Simulation summary

- trigonal BaCa₁₇Ga₁₈Se₁₈S₂₇ [P3m1, No. 156]: vdW-DF-cx magnetic moment per atom 0.00 μ_B/atom
- Na2MgBr4 [Pbam], (011) surface: r²SCAN+rVV10 γ_surf 0.33 J m⁻²
- orthorhombic Rb₂O₂ [Immm, No. 71]: r2SCAN compression modulus 30 GPa
- rhombohedral HfMoC₂ [R3m, No. 160], point defect Cuᵢ: r2SCAN binding energy E_b of one inserted Cu atom -3.98 eV, volume occupied by a single inserted Cu atom 11.7 Å³, difference in total cell magnetic moment (with minus without one interstitial Cu atom) 0.00 μB
- orthorhombic Mn₆Co₅Ge (100) surface [Cmmm, No. 65]: r2SCAN γ_surf 2.17 J m⁻²
- trigonal TiS₂ [P-3m1, No. 164]: r2SCAN calculated density 3.07 g/cm³, energy above the convex hull of competing phases -33 meV atom⁻¹, cohesive energy 5.01 eV per atom; vs measured: density 3.27 g/cm³ (C6), cohesive energy 4.94 eV per atom (heats of formation)
- rhombohedral Mo₃C₂ [R-3c, No. 167], point defect Arᵢ: r2SCAN volume occupied by a single inserted Ar atom 15.3 Å³, difference in total cell magnetic moment (with minus without one interstitial Ar atom) 0.00 μB
- double perovskite NaLaMgTeO₆: r2SCAN hole polaron level above the VBM 2.30 eV, E_ST (hole) 0.834 eV
- PbGeS2 [Pmc21], anion: S: HSE06+D3 hydrolysis energy (forming H₂S) 0.25 eV per H₂O
- RbU3O9 [P6/mmm]: HSE06 computed E_g 0.00 eV
- Sr4Ca3HgCo4(PO4)8 [P1]: r²SCAN+U largest local moment 2.59 μB, spontaneous magnetization 0.00 T, energy of the lowest non-ferromagnetic order relative to the ferromagnetic state -2 meV per magnetic atom
- 3C-SiC [F-43m, No. 216], point defect Mnᵢ: the study of a defect (r²SCAN, against HSE06's band edges) defect formation energy at mid-gap under the most favorable growth conditions 4.65 eV, formation energy of the interstitial with the Fermi level at midgap, referenced to the pure element 4.41 eV
- Ti2VO6 [P42/mnm]: HSE06 average volume per atom 10.1 Å³ per atom
- La2Rh4SnSb3 [P-4m2]: r2SCAN compression modulus 123 GPa
- beta-Ta (101) surface [P4₂/mnm, No. 136]: PBEsol γ_surf 2.75 J m⁻²; vs measured: Ta (bcc, Im-3m): mean surface energy 2.8 J/m²
- tetragonal Ba₈CaZn₇As₈F₈ [I-4m2, No. 119]: PBEsol calculated density 5.71 g/cm³, energy above the convex hull of competing phases 22 meV atom⁻¹